When unstrained NiBr2 (CdCl2 type, R-3m) is measured, a = 3.708 Å. When unstrained NiBr2 (R-3m) is measured, the density is 5.1 g/cm³. PBE+D3(BJ) predicts that nickel dibromide (NiBr₂) in #166 (+0.8% (0001) biaxial strain) has an a-axis lattice constant of 3.668 Å, a c lattice constant of 18.05 Å, a ρ of 5.176 g/cc, an average nearest-neighbour interatomic distance of 2.536 Å, a minimum first-shell coordination distance d_min of Ni of 2.536 Å and a d_max from Ni to its first coordination shell of 2.536 Å.